- Pb<sub>2</sub>Te<sub>6</sub>Tl<sub>3</sub>U (C2/m): r²SCAN+rVV10 electron effective mass 3.60 m0
- Fe<sub>2</sub>S<sub>3</sub>V (P2<sub>1</sub>/m): r²SCAN+rVV10 Bader volume averaged over Fe sites 11.6 Å3, Bader volume averaged over V sites 9.8 Å3, Bader volume averaged over S sites 24.5 Å3
- PtSi<sub>3</sub>Sr (I4mm): r2SCAN imaginary part of the interband dielectric function at 3 eV 16, imaginary part of the interband dielectric function at 5 eV 9.0
- ClGdI<sub>2</sub> (C2/m): r²SCAN+rVV10 5d orbital population per Gd atom (occupied states) 1.7, 4f orbital population per Gd atom (occupied states) 7.1, occupied Gd 4f band center relative to the valence band maximum -4.53 eV, 5p orbital population per I atom (occupied states) 5.3, occupied I 5p band center relative to the valence band maximum -1.29 eV, 3p orbital population per Cl atom (occupied states) 5.4
- Ni<sub>3</sub>OPt (Pm-3m): r2SCAN Fermi-level density of states g(E<sub>F</sub>) in the presence of SOC 0.67 per eV per atom, cohesive energy E<sub>c</sub> including the spin-orbit interaction 4.59 eV per atom
- Cl<sub>5</sub>MnPbTl (C2/c): r²SCAN+U+rVV10 heat of formation -1.35 eV per atom
- As<sub>4</sub>CdMgSi<sub>2</sub> (I-4): r2SCAN electron DOS mass m<sub>de</sub> 0.41 m0, CB effective density of states at 300 K 6.5e+18 per cm³, CB1–CB2 separation 0.05 eV, hole effective mass m<sub>h</sub>* 0.44 m0, hole density-of-states effective mass 0.46 m0, N<sub>v</sub> at 300 K 7.9e+18 per cm³
- BeS<sub>2</sub>Zn (Pmc2<sub>1</sub>): r2SCAN shear modulus μ 48.4 GPa, Young's modulus 122 GPa, Poisson coefficient 0.26, ρ<sub>calc</sub> 3.41 g/cm³, bulk modulus under hydrostatic loading 86.6 GPa, A<sub>U</sub> 0.18